diamond cubic silicon in Fd-3m, defect pair of a Bi substitutional and an Au substitutional, lowest formation energy configuration for each q
functional: HSE06 hybrid DFT
remark: the spin is unsure
V_rel (q = 0): 18.1 Å3
lower bound over defect orientations of the formation energy change per unit tensile biaxial strain in the (001) plane, defect charge 0: -243 meV/%
maximum dE_f/dε over defect orientations for biaxial tensile strain in the (001) plane, charge state 0: -87 meV/%
minimum ∂E_form/∂ε over orientations, uniaxial tension along [110] with lateral relaxation, charge state 0: -145 meV/%
maximum ∂E_form/∂ε over orientations, uniaxial tension along [110] with lateral relaxation, charge state 0: 4 meV/%

monoclinic-phase WO3(001) with no adsorbates, reaction InMe3 → InMe2* + Me* (dissociative adsorption), lateral cell area of 1.08 nm²
functional: r2SCAN+rVV10
remark: the saddle covers only a later part of the step
R(In-O) in the transition-state geometry, new bond: 2.67 Å
R(C-W) in the transition-state geometry, new bond: 2.22 Å
transition-state interatomic distance of the In–C bond broken in the reaction: 3.01 Å
lower bound on the magnitude of the imaginary frequency at the transition state: 26 cm-1

6-atom titanium cluster on the (111) surface of silver, most stable isomer not lying flat on the surface
functional: r2SCAN+rVV10
closest Ti···Ti contact within the cluster: 2.42 Å
shortest distance to a surface Ag atom: 2.66 Å
Q_Bader of the cluster: 2.54 e
net spin magnetization of the cluster by Hirshfeld partitioning: 0.1 μB
adhesion energy relative to the free cluster frozen in its supported geometry (positive = bound): 8.95 eV

OH-terminated amorphous InGaZnO4 (6.9 OH nm⁻²), band of the bend of OH bonded to Ga and In (mixed with the torsion of OH bonded to Si; bend of OH bonded to two Zn; the 3rd highest in wavenumber of 5 such; 2 modes per cell) at the reacting site after the step O-SiH2(NEt2)* + H2O → O-SiH2(OH)* + HNEt2 (earlier: SiH2(NEt2)2 binds at O-H and loses NEt2 as HNEt2), A_cell = 1.2 nm²
functional: rev-vdW-DF2
remark: such values missed their lab check in r2SCAN+rVV10; one small patch, and a learned potential made the glass; the product may have lower forms
mean harmonic wavenumber weighted by IR intensity: 857 cm-1